| Formula | Symmetry | Case | Method | Result |
|---|---|---|---|---|
| SiTe2 | Fdd2 | (110)-oriented surface | r²SCAN+rVV10 | surface energy γ 0.37 J/m2 |
| BeWO4 | Pm-3n | - | DFT-r2SCAN | electronic contribution to the dielectric constant from r2SCAN 2.10 |